DFT results

DFT (PBEsol) gives tetragonal SnZnCuIr (I$\bar{4}$m2, no. 119) a lowest Γ-point phonon frequency excluding acoustic modes (imaginary reported as negative) of 92.09 cm-1.

DFT (PBEsol) gives monoclinic InK$_{2}$RbCl$_{4}$ (P2/m, no. 10) a lowest Γ-point phonon frequency excluding acoustic modes (imaginary reported as negative) of 34.75 cm-1, a direction-averaged optical dielectric constant of 2.925 and an orientationally averaged refractive index in the long-wavelength limit of 1.710.

DFT (PBEsol) gives monoclinic InSc$_{2}$N$_{3}$ (C2/m, no. 12) a lowest Γ-point phonon frequency excluding acoustic modes (imaginary reported as negative) of 126.5 cm-1, a mean κ$_{lat}$ (T = 300 K) of 10.18 W/m·K and an isotropic average of the lattice thermal conductivity tensor at 300 K in the absence of isotopic disorder of 10.18 W/m·K.

HSE06 hybrid DFT gives tetragonal ordered SrLiSi$_{0.5}$Ge$_{0.5}$ (P4mm, no. 99) a lowest Γ-point phonon frequency excluding acoustic modes (imaginary reported as negative) of 95.97 cm-1.

DFT (PBEsol) gives orthorhombic cerium copper oxide Ce2CuO4 (Cmce) a lowest Γ-point phonon frequency excluding acoustic modes (imaginary reported as negative) of -112.7 cm-1.

DFT (PBEsol) predicts that half-Heusler RuZrTe (+0.8% uniaxial strain along [111]) has a lowest Γ-point phonon frequency excluding acoustic modes (imaginary reported as negative) of 182.9 cm-1.

r2SCAN meta-GGA predicts that InPS3Se (P1) (+3% uniaxial strain along [001], other dimensions held) has a lowest Γ-point phonon frequency excluding acoustic modes (imaginary reported as negative) of 62.51 cm-1, a direction-averaged optical dielectric constant of 5.272 and an orientationally averaged refractive index in the long-wavelength limit of 2.296.

r2SCAN meta-GGA predicts that rhombohedral ordered In$_{0.5}$Ga$_{0.5}$BN$_{2}$ (R3m, no. 160) has a lowest Γ-point phonon frequency excluding acoustic modes (imaginary reported as negative) of 70.54 cm-1.

r2SCAN meta-GGA gives triclinic ordered Mg$_{0.5}$Hg$_{0.5}$GeAs$_{1.5}$P$_{0.5}$ (P1, no. 1) a lowest Γ-point phonon frequency excluding acoustic modes (imaginary reported as negative) of 44.95 cm-1.

DFT (PBEsol) predicts that trigonal CdCa$_{2}$P$_{2}$ (P3m1, no. 156) has a lowest Γ-point phonon frequency excluding acoustic modes (imaginary reported as negative) of 114.5 cm-1.

DFT (PBEsol) predicts that cubic spinel In$_{2}$CdO$_{4}$ (-2.4% biaxial strain in the (111) plane) has a lowest Γ-point phonon frequency excluding acoustic modes (imaginary reported as negative) of 69.78 cm-1.

Stillinger-Weber (force field) predicts that triclinic Zn$_{2}$Cd$_{4}$Se$_{2}$Te$_{3}$S (P1, no. 1) (+1% biaxial strain in the (100) plane) has a lowest Γ-point phonon frequency excluding acoustic modes (imaginary reported as negative) of 64.76 cm-1.

HSE06 hybrid DFT predicts that trigonal In$_{3}$GaN$_{3}$As (P3m1, no. 156) has a lowest Γ-point phonon frequency excluding acoustic modes (imaginary reported as negative) of 34.69 cm-1.

r²SCAN+rVV10 predicts that epsilon-MoO$_{3}$ (-0.75% uniaxial strain along [001]) has a lowest Γ-point phonon frequency excluding acoustic modes (imaginary reported as negative) of 100.5 cm-1.

PET-MAD-S 1.6 (machine-learned potential) gives zinc-blende MgSe (F-43m) (+0.75% biaxial strain in the (111) plane) a lowest Γ-point phonon frequency excluding acoustic modes (imaginary reported as negative) of 269.7 cm-1, a mean κ$_{lat}$ (T = 300 K) of 25.98 W/m·K, a 300 K lattice thermal conductivity (LTC) transverse to the c axis of 25.97 W/m·K, a lattice thermal conductivity κ$_{L}$ along c at 300 K of 26.00 W/m·K and an isotropic average of the lattice thermal conductivity tensor at 300 K in the absence of isotopic disorder of 29.01 W/m·K.

EAM (force field) predicts that trigonal WTa$_{5}$ (P$\bar{3}$m1, no. 164) (at 8 GPa) has a lowest Γ-point phonon frequency excluding acoustic modes (imaginary reported as negative) of 93.55 cm-1.

r2SCAN meta-GGA gives rhombohedral Ga$_{4}$AlAsBi$_{4}$ (R3m, no. 160) (remark: metallic, and in good metals electrons carry most of the heat; the lattice part leaves out scattering by electrons, so may be too high) a lowest Γ-point phonon frequency excluding acoustic modes (imaginary reported as negative) of 26.08 cm-1, a mean κ$_{lat}$ (T = 300 K) of 8.290 W/m·K and a 300 K lattice thermal conductivity (LTC) transverse to the c axis of 9.050 W/m·K.

DFT (PBEsol) gives tetragonal AlZnMg (I4mm, no. 107) a lowest Γ-point phonon frequency excluding acoustic modes (imaginary reported as negative) of 137.4 cm-1, an ab-plane electron-phonon resistivity at 300 K of 5.169 μΩ cm, a phonon-induced electrical resistivity in the c direction at 300 K of 5.626 μΩ cm, a λ$_{e}$-ph of 0.412 and a mean free path of electrons at 300 K of 15.49 nm.

r2SCAN meta-GGA predicts that monoclinic ordered Cu$_{5}$Sn$_{0.5}$Ge$_{0.5}$ (C2/m, no. 12) (at 6 GPa) has a lowest Γ-point phonon frequency excluding acoustic modes (imaginary reported as negative) of 67.91 cm-1.

r²SCAN+D3(BJ) gives 1T-NbTe$_{2}$ (P$\bar{3}$m1, no. 164) (at 0.5 GPa) a lowest Γ-point phonon frequency excluding acoustic modes (imaginary reported as negative) of 113.3 cm-1.

Stillinger-Weber (force field) predicts that rhombohedral ordered Hg$_{0.75}$Zn$_{0.25}$S$_{0.25}$Te$_{0.75}$ (R3m, no. 160) has a lowest Γ-point phonon frequency excluding acoustic modes (imaginary reported as negative) of 27.49 cm-1.

SevenNet-0 (machine-learned potential) predicts that monoclinic Al$_{2}$SrO$_{4}$ (P2$_{1}$/m, no. 11) has a lowest Γ-point phonon frequency excluding acoustic modes (imaginary reported as negative) of 107.6 cm-1.

B3LYP gives chalcopyrite AgInS2 (I-42d) (+1.5% shear strain between [100] and [001]) a lowest Γ-point phonon frequency excluding acoustic modes (imaginary reported as negative) of 41.89 cm-1.

PET-OMAD-S (machine-learned potential) gives tetragonal ordered Ge$_{0.2}$Si$_{0.8}$ (I$\bar{4}$m2, no. 119) (at 1 GPa) a lowest Γ-point phonon frequency excluding acoustic modes (imaginary reported as negative) of 78.87 cm-1.